Simulation summary

According to HSE06 on r2SCAN geometries, a Ga atom (bonded to 5 O; 2.99 Å from the defect) at an O vacancy (charge 0; the missing O was bonded to 2 Ga and 1 Zn; nearest metals Ga at 1.1 Å, Zn at 2.1 Å, Ga at 2.8 Å, Ga at 3.0 Å and Ga at 3.2 Å) in InGaZnO$_4$ in the amorphous state (remark: such values missed their lab check; a learned potential made the glass) has a ⁷¹Ga quadrupole coupling constant (C_Q) of -16.3 MHz.